First-principles data

compound	system	theory	remark	result
amorphous InGaZnO4 of low density (5.53 g/cm³)	O atom (bonded to 2 In and 1 Ga; to 2 In and 2 Ga without the defect; 3.01 Å from the defect) at interstitial H (charge -1; as a hydroxyl; nearest metals Ga at 2.3 Å, Ga at 2.4 Å, Ga at 3.0 Å, Ga at 3.0 Å and Ga at 3.1 Å)	HSE06 on r²SCAN geometries	such values missed their lab check; a learned potential made the glass; metals trap two of the electrons, and in HSE06 such forms are almost never as stable as charge +1; includes a lasting rearrangement of the glass; the sign means little, as η is near 1	¹⁷O quadrupolar coupling constant C_Q 3.18 MHz
amorphous mixed oxide of indium, gallium and zinc in the atomic proportions 10:1:1	O atom (neighbours Zn at 1.99 Å (which has 4 O), In at 2.17 Å (5 O), In at 2.28 Å (6 O), In at 2.38 Å (6 O); 2.6 Å from the defect) at an O vacancy (charge +2; the missing O was bonded to 3 In; nearest metals In at 2.4 Å, In at 2.6 Å, In at 2.9 Å, In at 2.9 Å and Zn at 3.2 Å)	HSE06 on r²SCAN geometries	such values missed their lab check; a learned potential made the glass	¹⁷O quadrupolar coupling constant C_Q 2.62 MHz; EFG asymmetry parameter η 0.63
amorphous In-Ga-Zn oxide (In:Ga:Zn = 1:1:4)	O atom (bonded to 2 Ga and 1 Zn; 3.18 Å from the defect) at an O vacancy holding two H (charge 0; as two H on metals; the missing O was bonded to 1 In and 3 Zn; nearest metals Zn at 1.9 Å, Zn at 2.1 Å, Zn at 2.3 Å, In at 2.6 Å and Zn at 3.1 Å)	r2SCAN	such values missed their lab check; a learned potential made the glass	¹⁷O quadrupolar coupling constant C_Q 5.80 MHz; EFG asymmetry parameter η 0.52
amorphous mixed oxide of indium, gallium and zinc in the atomic proportions 3:1:2	O atom (bonded to 2 In, 1 Ga and 1 Zn; 3.18 Å from the defect) at an O vacancy holding one H (charge -1; as H on metal; the missing O was bonded to 4 In; nearest metals In at 1.9 Å, In at 2.0 Å, In at 2.3 Å, In at 2.3 Å and Ga at 3.5 Å)	r2SCAN	such values missed their lab check; a learned potential made the glass; metals trap two of the electrons, and in HSE06 such forms are almost never as stable as charge +1	¹⁷O quadrupolar coupling constant C_Q -2.72 MHz; EFG asymmetry parameter η 0.81
amorphous Ga-Zn oxide (Ga:Zn = 1:1)	O atom (bonded to 1 Ga and 2 Zn at 1.83 to 1.93 Å), defect-free, quenched sample 2	HSE06 on r²SCAN geometries	such values missed their lab check; a learned potential made the glass	¹⁷O quadrupolar coupling constant C_Q 5.20 MHz
a-In-Zn-O (cation ratio In:Zn = 1:5)	O atom (bonded to 4 Zn; 3.55 Å from the defect) at interstitial H (charge -1; as H on metal; nearest metals Zn at 1.6 Å, In at 2.1 Å, Zn at 2.6 Å, Zn at 3.2 Å and Zn at 3.2 Å)	HSE06 on r²SCAN geometries	such values missed their lab check; a learned potential made the glass; usually not the lowest form at this charge	¹⁷O quadrupolar coupling constant C_Q -2.72 MHz
amorphous mixed oxide of indium, gallium and zinc in the atomic proportions 3:1:1	O atom (bonded to 2 In and 1 Ga; to 3 In and 1 Ga without the defect; 2.72 Å from the defect) at interstitial H (charge -1; as H on metal; nearest metals In at 1.7 Å, In at 2.1 Å, In at 3.1 Å, In at 3.5 Å and Ga at 4.0 Å)	LAK on r²SCAN geometries	such values missed their lab check; a learned potential made the glass; usually not the lowest form at this charge; includes a lasting rearrangement of the glass	¹⁷O quadrupolar coupling constant C_Q 2.99 MHz
amorphous mixed oxide of indium, gallium and zinc in the atomic proportions 1:2:1	O atom (bonded to 1 In and 2 Ga at 1.85 to 2.19 Å), defect-free, melt-quenched sample 3	LAK on r²SCAN geometries	such values missed their lab check; a learned potential made the glass	¹⁷O quadrupolar coupling constant C_Q -4.56 MHz
a-In-Ga-O (cation ratio In:Ga = 2:1)	O atom (bonded to 2 In and 1 Ga; 3.38 Å from the defect) at an O vacancy (charge 0; the missing O was bonded to 1 In and 2 Ga; nearest metals In at 1.7 Å, Ga at 1.8 Å, Ga at 2.5 Å, Ga at 3.3 Å and In at 3.4 Å)	r2SCAN	such values missed their lab check; a learned potential made the glass; includes a lasting rearrangement of the glass	¹⁷O quadrupolar coupling constant C_Q 3.66 MHz; EFG asymmetry parameter η 0.09
a-Ga$_2$O$_3$	O atom (bonded to 3 Ga; 2.71 Å from the defect) at interstitial H (charge -1; as a hydroxyl; nearest metals Ga at 2.4 Å, Ga at 2.4 Å, Ga at 2.8 Å, Ga at 3.2 Å and Ga at 3.4 Å)	r2SCAN	such values missed their lab check; a learned potential made the glass; metals trap two of the electrons, and in HSE06 such forms are almost never as stable as charge +1; includes a lasting rearrangement of the glass	¹⁷O quadrupolar coupling constant C_Q 5.49 MHz; EFG asymmetry parameter η 0.42
amorphous mixed oxide of indium, gallium and zinc in the atomic proportions 1:1:2	O atom (bonded to 2 In, 1 Ga and 1 Zn at 1.88 to 2.44 Å), defect-free, melt-quenched sample 5	HSE06 on r²SCAN geometries	such values missed their lab check; a learned potential made the glass	¹⁷O quadrupolar coupling constant C_Q -3.36 MHz
amorphous In-Ga-Zn oxide (In:Ga:Zn = 5:1:3)	O atom (bonded to 4 In at 2.15 to 2.28 Å), defect-free, quenched sample 3	r2SCAN	such values missed their lab check; a learned potential made the glass	¹⁷O quadrupolar coupling constant C_Q 0.86 MHz; EFG asymmetry parameter η 0.77
amorphous In2O3	O atom (bonded to 4 In; 3.14 Å from the defect) at interstitial H (charge +1; as a hydroxyl; nearest metals In at 2.5 Å, In at 2.5 Å, In at 2.6 Å, In at 2.7 Å and In at 2.8 Å)	HSE06 on r²SCAN geometries	such values missed their lab check; a learned potential made the glass	¹⁷O quadrupolar coupling constant C_Q 1.93 MHz
amorphous mixed oxide of indium, gallium and zinc in the atomic proportions 1:3:6	O atom (bonded to 3 Ga and 1 Zn; to 2 Ga and 1 Zn without the defect; 2.95 Å from the defect) at an O vacancy (charge 0; the missing O was bonded to 1 Ga and 3 Zn; nearest metals Zn at 1.5 Å, Zn at 1.6 Å, Zn at 1.9 Å, Ga at 2.6 Å and Zn at 3.1 Å)	r2SCAN	such values missed their lab check; a learned potential made the glass; includes a lasting rearrangement of the glass	¹⁷O quadrupolar coupling constant C_Q -3.77 MHz; EFG asymmetry parameter η 0.42
amorphous mixed oxide of indium, gallium and zinc in the atomic proportions 2:1:3	O atom (bonded to 1 In, 2 Ga and 1 Zn; 2.74 Å from the defect) at an O vacancy (charge +2; the missing O was bonded to 2 In and 1 Zn; nearest metals Zn at 2.1 Å, In at 2.2 Å, In at 2.3 Å, In at 3.3 Å and Zn at 3.5 Å)	r2SCAN	such values missed their lab check; a learned potential made the glass	¹⁷O quadrupolar coupling constant C_Q 3.47 MHz; EFG asymmetry parameter η 0.25
amorphous In-Ga oxide (In:Ga = 3:1)	O atom (bonded to 4 In at 2.12 to 2.25 Å), defect-free, quenched sample 1	r²SCAN with semicore states	such values missed their lab check; a learned potential made the glass	¹⁷O quadrupolar coupling constant C_Q 1.52 MHz